DFT results

* a-HfO2 with a surface OH coverage of 6.7 per nm², reaction Ru(dmbd)(CO)3 → Ru(dmbd)(CO)2* + CO (Ru(dmbd)(CO)3 = tricarbonyl(2,3-dimethylbutadiene)ruthenium), 1.19 nm² surface unit cell, gas-phase pressure of 10 Pa: transition-state theory on ωB97M-V//r2SCAN+rVV10 (remark: r2SCAN+rVV10 missed its lab check on sticking probabilities; one patch of a glass that a learned potential made; other bonds change too; the saddle may be that of another motion) log10(net TOF / s⁻¹) at 150 °C, without competing reactions -12.6, log10(net TOF / s⁻¹) at 250 °C, without competing reactions -10.4, log10(net TOF / s⁻¹) at 350 °C, without competing reactions -8.9, log10(net TOF / s⁻¹) at 450 °C, without competing reactions -7.8
* a-Al2O3 with a surface OH coverage of 7.2 per nm², reaction O-H* + MoCp2H2 → O-MoH2(C5H5)* + CpH (MoCp2H2 = bis(cyclopentadienyl)dihydridomolybdenum) at a full inhibitor layer of (dimethylamino)trimethylsilane (bound by SiMe3(NMe2) + H* → SiC3H9* + C2H7N; 2.7 per nm²), less one molecule per cell,, 1.11 nm² surface unit cell, gas-phase pressure of 10 Pa: transition-state theory on optB88-vdW//r2SCAN+rVV10 (remark: not checked against measurements; one patch of a glass that a learned potential made; the slab has a lower form; with estimated vibrations) log10(net TOF / s⁻¹) at 150 °C, without competing reactions -12.9, log10(net TOF / s⁻¹) at 250 °C, without competing reactions -10.6, log10(net TOF / s⁻¹) at 350 °C, without competing reactions -9.0